Q: What does r²SCAN give for CuAu$_6$Sn in P4/mmm?
A: The interband contribution to ε$_2$ at 0.5 eV is 122, the interband contribution to ε$_2$ at 0.75 eV is 46, the interband contribution to ε$_2$ at 1 eV is 22, the interband contribution to ε$_2$ at 1.25 eV is 13, the interband contribution to ε$_2$ at 1.5 eV is 11 and the interband contribution to ε$_2$ at 2 eV is 12.

Q: What does r²SCAN give for La2Ni3PtSn4 in P-4m2?
A: The interband contribution to ε$_2$ at 3 eV is 9.8 and the interband contribution to ε$_2$ at 5 eV is 7.9.

Q: What does r²SCAN give for MnFePd$_4$Ga$_2$ in P4/mmm?
A: The interband contribution to ε$_2$ at 0.5 eV is 42, the interband contribution to ε$_2$ at 0.75 eV is 35, the interband contribution to ε$_2$ at 1 eV is 17, the interband contribution to ε$_2$ at 1.25 eV is 13, the interband contribution to ε$_2$ at 1.5 eV is 9.6 and the interband contribution to ε$_2$ at 2 eV is 11.

Q: What does r²SCAN give for La$_2$Ni$_3$ in Cmce?
A: The interband contribution to ε$_2$ at 0.5 eV is 76, the interband contribution to ε$_2$ at 0.75 eV is 54, the interband contribution to ε$_2$ at 1 eV is 35, the interband contribution to ε$_2$ at 1.25 eV is 37, the interband contribution to ε$_2$ at 1.5 eV is 31 and the interband contribution to ε$_2$ at 2 eV is 25.

Task: estimate the r²SCAN result for Li3Al2 in R-3m.
Answer: interband contribution to ε$_2$ at 0.5 eV 2.6, interband contribution to ε$_2$ at 0.75 eV 0.89, interband contribution to ε$_2$ at 1 eV 0.78, interband contribution to ε$_2$ at 1.25 eV 1.9, interband contribution to ε$_2$ at 1.5 eV 6.2 and interband contribution to ε$_2$ at 2 eV 23

Task: estimate the r²SCAN result for LaAgGa$_2$Al$_4$ in P4/mmm.
Answer: interband contribution to ε$_2$ at 3 eV 26 and interband contribution to ε$_2$ at 5 eV 6.9

Q: What does r²SCAN give for Sr$_2$Au$_3$Ga$_5$ in Ibam?
A: The interband contribution to ε$_2$ at 0.5 eV is 96, the interband contribution to ε$_2$ at 0.75 eV is 40, the interband contribution to ε$_2$ at 1 eV is 31, the interband contribution to ε$_2$ at 1.25 eV is 27, the interband contribution to ε$_2$ at 1.5 eV is 24 and the interband contribution to ε$_2$ at 2 eV is 18.

Q: What does r²SCAN give for LaIrCuGa$_2$ in P4/nmm?
A: The interband contribution to ε$_2$ at 3 eV is 9.4 and the interband contribution to ε$_2$ at 5 eV is 8.4.

Q: What does r²SCAN give for CaLaSn in P4/nmm?
A: The interband contribution to ε$_2$ at 3 eV is 11 and the interband contribution to ε$_2$ at 5 eV is 5.9.

Q: What does r²SCAN give for Ti$_3$InC$_2$ MAX phase?
A: The interband contribution to ε$_2$ at 3 eV is 14 and the interband contribution to ε$_2$ at 5 eV is 11.

Q: What does r²SCAN give for Y$_3$Au$_2$Al$_9$ in Immm?
A: The interband contribution to ε$_2$ at 0.5 eV is 47, the interband contribution to ε$_2$ at 0.75 eV is 41, the interband contribution to ε$_2$ at 1 eV is 39, the interband contribution to ε$_2$ at 1.25 eV is 35, the interband contribution to ε$_2$ at 1.5 eV is 33 and the interband contribution to ε$_2$ at 2 eV is 31.

Task: estimate the r²SCAN result for HfZr$_2$Au$_6$ in C2/m.
Answer: interband contribution to ε$_2$ at 0.5 eV 44, interband contribution to ε$_2$ at 0.75 eV 33, interband contribution to ε$_2$ at 1 eV 24, interband contribution to ε$_2$ at 1.25 eV 22, interband contribution to ε$_2$ at 1.5 eV 19 and interband contribution to ε$_2$ at 2 eV 21

Q: What does r2SCAN+rVV10 give for In$_4$SbSe$_3$ in I4/mmm?
A: The interband contribution to ε$_2$ at 3 eV is 18 and the interband contribution to ε$_2$ at 5 eV is 7.7.

Task: estimate the r²SCAN result for BaScO$_3$ in Pm$\bar{3}$m.
Answer: interband contribution to ε$_2$ at 0.5 eV 17, interband contribution to ε$_2$ at 0.75 eV 3.5, interband contribution to ε$_2$ at 1 eV 1.0, interband contribution to ε$_2$ at 1.25 eV 0.32, interband contribution to ε$_2$ at 1.5 eV 1.0 and interband contribution to ε$_2$ at 2 eV 1.3

Q: What does r2SCAN+U give for CrSnO$_2$ in R$\bar{3}$m?
A: The interband contribution to ε$_2$ at 0.5 eV is 6.5, the interband contribution to ε$_2$ at 0.75 eV is 1.8, the interband contribution to ε$_2$ at 1 eV is 0.84, the interband contribution to ε$_2$ at 1.25 eV is 0.67, the interband contribution to ε$_2$ at 1.5 eV is 0.60 and the interband contribution to ε$_2$ at 2 eV is 1.3.

Task: estimate the r²SCAN result for La2Pd3AuSi4 in P-4m2.
Answer: interband contribution to ε$_2$ at 3 eV 9.0 and interband contribution to ε$_2$ at 5 eV 7.3

Q: What does r²SCAN give for CaY$_2$Sc in P4/mmm?
A: The interband contribution to ε$_2$ at 3 eV is 6.8 and the interband contribution to ε$_2$ at 5 eV is 3.8.

Task: estimate the r²SCAN result for Pt$_8$InGa$_2$ in C2/m.
Answer: interband contribution to ε$_2$ at 3 eV 12 and interband contribution to ε$_2$ at 5 eV 6.8

Q: What does r²SCAN give for LaCoGa in P2$_1$/c?
A: The interband contribution to ε$_2$ at 0.5 eV is 54, the interband contribution to ε$_2$ at 0.75 eV is 32, the interband contribution to ε$_2$ at 1 eV is 25, the interband contribution to ε$_2$ at 1.25 eV is 21, the interband contribution to ε$_2$ at 1.5 eV is 22 and the interband contribution to ε$_2$ at 2 eV is 22.

Task: estimate the r²SCAN result for ZrPt$_{12}$In$_3$ in P4/mmm.
Answer: interband contribution to ε$_2$ at 0.5 eV 49, interband contribution to ε$_2$ at 0.75 eV 40, interband contribution to ε$_2$ at 1 eV 30, interband contribution to ε$_2$ at 1.25 eV 25, interband contribution to ε$_2$ at 1.5 eV 31 and interband contribution to ε$_2$ at 2 eV 39

Q: What does r²SCAN give for HfMn3Rh4 in Im-3m?
A: The interband contribution to ε$_2$ at 3 eV is 16 and the interband contribution to ε$_2$ at 5 eV is 12.

Q: What does r²SCAN give for Mg$_2$Pd$_4$Sn$_3$ in C2/m?
A: The interband contribution to ε$_2$ at 3 eV is 7.8 and the interband contribution to ε$_2$ at 5 eV is 6.9.

Task: estimate the r²SCAN result for Ag$_2$AuBi in Cmcm.
Answer: interband contribution to ε$_2$ at 3 eV 11 and interband contribution to ε$_2$ at 5 eV 4.6

Q: What does r²SCAN give for Hf4RhGa in I422?
A: The interband contribution to ε$_2$ at 3 eV is 15 and the interband contribution to ε$_2$ at 5 eV is 7.1.